Simulation summary

Formula & Space group & System & Theory & Remark & Result \\
\hline
Be2Hf(11-20) surface & P6/mmm & slab thickness = 3.8 Å & DFT (r2SCAN) & - & surface energy 2.6 J/m^2 \\
Ca2HgBr6 & C2/m & two-dimensional crystal, 1L & r²SCAN+D3(BJ)-ATM & - & cleavage energy 0.2 J/m^2 \\
Y3Ag2Si4 & C2/m & - & DFT (PBEsol) & without LO-TO splitting & highest-frequency Γ mode without LO–TO splitting 421 cm^-1 \\
Cd3HgS3Te & Pmm2 & - & DFT (r2SCAN) & - & heat of formation -0.6 eV atom⁻¹ \\
HfPd9Zn2 & P4/mmm & Pt_Pd (site 2 of 4), site fraction 1/36 & hybrid DFT (HSE06) & - & density of states N(E) averaged over approximately EF ± 0.4 eV 0.596 states/eV per atom \\
CsAcSSe & R3m & H_i⁰, supercell size: 28 atoms & DFT (r2SCAN) & doubtful & total spin moment ms of the cell 1 Bohr magnetons \\
Nb & Im-3m & Zn_Nb, site fraction 1/32 & vdW-DF3-opt1 & - & substitutional energy 0.0 eV \\
Au3AgSn3 & R-3 & - & PET-MAD-S 1.6 (machine-learned potential) & - & heat of formation 0.0 eV atom⁻¹ \\
Ir6NiGa5 & - & thin (001)-oriented layer, thickness ≈ 13 Å, indexed as {110} in the underlying cubic cell & DFT (r2SCAN) & - & density of states N(E) averaged over approximately EF ± 0.2 eV 0.400 states/eV per atom; spin polarization P close to the Fermi level -15.73 %; largest local magnetic moment (spin contribution) 1.031 Bohr magnetons \\
GaSBr & Pmn2_1 & Pb_Ga, site fraction 1/8 & r²SCAN+D3(BJ) & - & total spin moment ms of the cell 1 Bohr magnetons; largest local magnetic moment (spin contribution) 0.312 Bohr magnetons \\
CaMg5La4 & P4/mmm & (110) surface, 11.1 Å film & DFT (r2SCAN) & - & surface energy 0.8 J/m^2 \\
BaMgBiH & P3m1 & - & PET-OMAD-S (machine-learned potential) & - & bulk modulus B0 29 GPa \\
Hf3Zr2S6Te4 & P1 & V_Te⁰ (site 3 of 4), 30-atom supercell, referenced to the pure elements & r²SCAN+D3(BJ) & - & formation energy 3.0 eV \\
NiAs-type AlAs & P63/mmc & Cr substituting for Al, 1 in 18 & DFT (r2SCAN) & - & density of states N(E) averaged over approximately EF ± 0.4 eV 0.170 states/eV per atom; spin polarization P close to the Fermi level 7.81 %; total spin moment ms of the cell 2.866 Bohr magnetons; largest local magnetic moment (spin contribution) 3.086 Bohr magnetons \\
Zn2HfO4 & C2/m & - & DFT (r2SCAN) & - & unit-cell parameter a 11.03 Å; b 3.248 Å; cell length c 5.210 Å \\
Co2Pd3Pt5Cu6 & P1 & - & EAM (force field) & - & mean atomic volume 13 Å3/atom \\
PdAu6Sn & P-6m2 & Pd_Au⁰ (site 2 of 2), 24-atom supercell, referenced to the pure elements & AM05 & doubtful: it includes the strain energy of another functional's geometry & formation energy -0.2 eV \\
CaV2O6 & C2/c & - & DFT (PBEsol) & - & θD from the mean sound velocity 335.4 K \\
BaMg2AgZn & I4mm & (100) surface, 6.8 Å film & optB86b-vdW & doubtful & density of states N(E) averaged over approximately EF ± 0.2 eV 0.764 states/eV per atom \\
MgSc2SnO6 & R3 & Ag_Mg, site fraction 1/4 & MS1 & doubtful: it includes the strain energy of another functional's geometry & substitutional energy 6.7 eV \\
SrIr2CuGa4(11-20) surface & R-3m & slab thickness = 4.2 Å & DFT (PBEsol) & doubtful & density of states N(E) averaged over approximately EF ± 0.2 eV 0.493 states/eV per atom \\
Sc7Cl12 & R-3 & - & hybrid DFT (HSE06) & - & density of states N(E) averaged over approximately EF ± 0.4 eV 0.499 states/eV per atom \\
Sr5BiAs2 & Fmmm & Ge_As, site fraction 1/8 & hybrid DFT (HSE06) & - & density of states N(E) averaged over approximately EF ± 0.4 eV 0.268 states/eV per atom \\
AuCuZn2(100) surface & Pmmn & slab thickness = 8.8 Å & hybrid DFT (HSE06) & - & calculated energy band gap 0.0 eV \\
CsMnBr3 & P6_3/mmc & - & DFT (r2SCAN) & not the ground state & calculated energy band gap 2.3 eV \\
AgCrP2S6 & P2/c & sheet, 1 layer & HSE03 & not the ground state & electron affinity (EA) 4.5 eV \\
CrIn2Se4 & Imma & - & PBEsol+DMFT & - & calculated energy band gap 0.0 eV \\
ZrV2SnSe8 & C2 & two-dimensional crystal, 1L & rMS-RPBEl & - & E_vac − EF 5.6 eV \\
Ge3Si2C3 & Fmm2 & Ge_C⁰ (site 2 of 2), 40-atom supercell, referenced to the pure elements & PBEsol+D3(BJ) & doubtful: it includes the strain energy of another functional's geometry & formation energy 0.0 eV \\
Co3CuAl4(110) surface & P2/m & slab thickness = 4.6 Å & DFT (r2SCAN) & - & mean NN distance 2.348 Å; film thickness (nucleus to nucleus) 2.711 Å; shortest interatomic distance 2.312 Å \\
B5N4As & Imm2 & - & DFT (LDA) & - & density of states N(E) averaged over approximately EF ± 0.4 eV 0.032 states/eV per atom \\
Fe7CoB4 & Amm2 & Cr substituting for Fe (site 2 of 5), 1 in 21 & BEEF-vdW & - & density of states N(E) averaged over approximately EF ± 0.4 eV 0.788 states/eV per atom; spin polarization P close to the Fermi level -24.08 %; total spin moment ms of the cell 41.87 Bohr magnetons; largest local magnetic moment (spin contribution) 2.217 Bohr magnetons \\